## CaCu$_{4}$Au [F$\bar{4}$3m, No. 216]
r2SCAN results
field gradient Vzz (Ca): 0.00 ×10²¹ V/m²
field gradient Vzz (Cu): -4.88 ×10²¹ V/m²
field gradient's asymmetry (Cu): 0.00
quadrupole coupling size (Cu): 26.0 MHz
highest NQR line (Cu): 13.0 MHz
field gradient Vzz (Au): 0.00 ×10²¹ V/m²

## LaCo$_{3}$SiB [P6/mmm, No. 191]
r2SCAN results
field gradient Vzz (Co): 1.11 ×10²¹ V/m²
field gradient's asymmetry (Co): 0.47
quadrupole coupling size (Co): 11.3 MHz
highest NQR line (Co): 2.36 MHz
field gradient Vzz (Si): -3.62 ×10²¹ V/m²
field gradient's asymmetry (Si): 0.00

## YMg2Pd4Zn [R-3m]
r2SCAN results
field gradient Vzz (Zn): -2.38 ×10²¹ V/m²
field gradient's asymmetry (Zn): 0.00
quadrupole coupling size (Zn): 7.02 MHz
highest NQR line (Zn): 2.11 MHz

## LaRh$_{2}$Sn [R$\bar{3}$m, No. 166]
r2SCAN results
field gradient Vzz (La): -15.8 ×10²¹ V/m²
field gradient's asymmetry (La): 0.00
quadrupole coupling size (La): 78.7 MHz
highest NQR line (La): 16.9 MHz
field gradient Vzz (Rh): 8.58 ×10²¹ V/m²
field gradient's asymmetry (Rh): 0.00

## CoNb$_{3}$(PO$_{4}$)$_{6}$ [P1, No. 1]
r2SCAN+U results
field gradient Vzz (Co): 21.2 ×10²¹ V/m²
field gradient's asymmetry (Co): 0.18
quadrupole coupling size (Co): 215 MHz
highest NQR line (Co): 45.9 MHz

## Mg$_{6}$MnRh$_{5}$ [Cmmm, No. 65]
r2SCAN results
field gradient Vzz (Mn): 2.29 ×10²¹ V/m²
field gradient's asymmetry (Mn): 0.38
quadrupole coupling size (Mn): 18.2 MHz
highest NQR line (Mn): 5.33 MHz

## Ba$_{8}$RhAgAu$_{2}$ [P2/m, No. 10]
r2SCAN results
field gradient Vzz (Rh): 0.59 ×10²¹ V/m²
field gradient's asymmetry (Rh): 0.55
field gradient Vzz (Ag): 3.51 ×10²¹ V/m²
field gradient's asymmetry (Ag): 0.55

## SrPt$_{4}$Si$_{12}$ [Im$\bar{3}$, No. 204]
r2SCAN results
field gradient Vzz (Sr): 0.00 ×10²¹ V/m²
field gradient Vzz (Si): 1.83 ×10²¹ V/m²
field gradient's asymmetry (Si): 0.86

## Ba$_{4}$Co$_{3}$NbO$_{12}$ [P1, No. 1]
r2SCAN+U results
field gradient Vzz (Nb): 2.90 ×10²¹ V/m²
field gradient's asymmetry (Nb): 0.94
quadrupole coupling size (Nb): 22.4 MHz
highest NQR line (Nb): 3.46 MHz

## K3Cr4O12(PO4) [Cc]
r2SCAN results
field gradient Vzz (P): 0.21 ×10²¹ V/m²
field gradient's asymmetry (P): 0.34

## Zr4CSb2N [P-3m1]
r2SCAN results
field gradient Vzz (C): 0.12 ×10²¹ V/m²
field gradient's asymmetry (C): 0.00
field gradient Vzz (Sb): -15.7 ×10²¹ V/m²
field gradient's asymmetry (Sb): 0.00
quadrupole coupling size (Sb): 206 MHz
highest NQR line (Sb): 61.7 MHz

## Sc$_{2}$GaSb [Cmcm, No. 63]
r2SCAN results
field gradient Vzz (Ga): -4.08 ×10²¹ V/m²
field gradient's asymmetry (Ga): 0.73
quadrupole coupling size (Ga): 16.9 MHz
highest NQR line (Ga): 9.14 MHz
field gradient Vzz (Sb): -2.10 ×10²¹ V/m²
field gradient's asymmetry (Sb): 0.50